{"formula": "Y-O bond breaking by HF(aq) in Y2O3 modeled as an Y(OH)2(H2O)-OY(OH)2(H2O) cluster", "case": "3 further explicit waters, etchant at 1 mol/L, a path on which the metal first binds the new group", "xc": "PBE0-D3(BJ)/SMD//B3LYP-D4", "remark": "this method missed its lab check; the change with temperature is unreliable; the metal has fewer neighbors than in many solids, so may react far more easily than its film; the metal may hold too few waters; ωB97M-V's barriers on metals are below measured ones; forms with a further bridge, which can be much lower, were left out", "common logarithm of the transition-state theory (TST) rate per bond per second in 1 molar etchant at 80 °C": 8.5}
{"formula": "splitting of the Si–N linkage of Si(OSiH3)2(NH2)-NHSiH3 (a molecular model of silicon oxynitride) by a molecule of HF in aqueous media", "case": "3 further explicit waters, etchant at 1 mol/L, associative path", "xc": "r2SCAN-D4/SMD//B3LYP-D4", "remark": "this method missed its lab check; the change with temperature is unreliable; probably overstates the barrier, as another protonated group would leave first; ωB97M-V's Si-N barriers are far below those from measured etch rates", "common logarithm of the transition-state theory (TST) rate per bond per second in 1 molar etchant at 80 °C": 6.6}
{"formula": "NH3-assisted hydrolysis of the In–As bond in the InAs cluster model In(OH)2(H2O)-AsH2 in aqueous solution", "case": "3 further explicit waters, etchant at 1 mol/L, a path on which the metal first binds the new group", "xc": "LC-ωPBE-D3(BJ)/SMD//B3LYP-D4", "remark": "this method missed its lab check; the change with temperature is unreliable; the metal has fewer neighbors than in many solids, so may react far more easily than its film; the metal may hold too few waters; ωB97M-V's barriers on metals are below measured ones", "common logarithm of the transition-state theory (TST) rate per bond per second in 1 molar etchant at 80 °C": -1.0}
{"formula": "Ge(OH)3–OGeH3 + H3O⁺(aq) (Ge–O acid hydrolysis, GeO2 cluster model)", "case": "3 further explicit waters, etchant at 1 mol/L, associative path", "xc": "r2SCAN-D4/SMD//B3LYP-D4", "remark": "this method missed its lab check; the change with temperature is unreliable; probably too high, as the hydronium must stay beside the bond", "common logarithm of the transition-state theory (TST) rate per bond per second in 1 molar etchant at 80 °C": 4.3, "common logarithm of the transition-state theory (TST) rate per bond per second in 1 molar etchant at 160 °C": 3.7}
{"formula": "Mo-O bond breaking by NH3(aq) in MoO3 modeled as a MoO2(OH)-OMoO2OH cluster", "case": "3 further explicit waters, etchant at 1 mol/L, a path on which the metal first binds the new group", "xc": "r2SCAN-D4/SMD//B3LYP-D4", "remark": "this method missed its lab check; the change with temperature is unreliable; the metal has fewer neighbors than in many solids, so may react far more easily than its film; the metal may hold too few waters; ωB97M-V's barriers on metals are below measured ones; forms with a further bridge, which can be much lower, were left out", "common logarithm of the transition-state theory (TST) rate per bond per second in 1 molar etchant at 80 °C": 1.8}
{"formula": "reaction of the F⁻ anion with the silicon nitride model compound Si(NH2)F2-NH2 to break the Si–N bond under aqueous conditions", "case": "3 further explicit waters, etchant at 1 mol/L, associative path", "xc": "LC-ωPBE-D3(BJ)/SMD//B3LYP-D4", "remark": "this method missed its lab check; the change with temperature is unreliable; ωB97M-V's Si-N barriers are far below those from measured etch rates", "common logarithm of the transition-state theory (TST) rate per bond per second in 1 molar etchant at 80 °C": 3.5}
{"formula": "the aqueous oxidation of the Ge-H bond of Ge(GeH3)(OH)2-H (a cluster model of germanium) by HO2⁻", "case": "3 further explicit waters, etchant at 1 mol/L, multistep oxidation", "xc": "ωB97M-V/C-PCM//B3LYP-D4", "remark": "this method missed its lab check; the change with temperature is unreliable; probably too high, as this functional overestimates saddles with a long O-O bond; ωB97M-V's barriers for Ge and SiGe are far above those from measured etch rates", "common logarithm of the transition-state theory (TST) rate per bond per second in 1 molar etchant at 80 °C": -2.6}
{"formula": "Mo-O bond breaking by H2SO4(aq) in MoO3 modeled as a MoO2(OH)-OMoO2OH cluster", "case": "3 further explicit waters, etchant at 1 mol/L, its parts already together, a path on which the metal first binds the new group", "xc": "ωB97M-V/C-PCM//B3LYP-D4", "remark": "this method missed its lab check; the change with temperature is unreliable; rough, as its top isn't a saddle; the metal has fewer neighbors than in many solids, so may react far more easily than its film; the metal may hold too few waters; ωB97M-V's barriers on metals are below measured ones; forms with a further bridge, which can be much lower, were left out", "log10(k_Eyring/s⁻¹) per bond at 80 °C with 1 mol/L pre-associated etchant": 1.8, "log10(k_Eyring/s⁻¹) per bond at 160 °C with 1 mol/L pre-associated etchant": 1.5}